Simulation summary

With GGA-PBE, we obtain for the lead tin sulfide PbSnS2 (space group Cm, #8) a cell volume per atom of 26 A^3/atom.
Calculations on Ge2 Se3 Sn2 Te1 (space group Pm, #6) with rev-vdW-DF2 yield a cell volume per atom of 27 A^3/atom.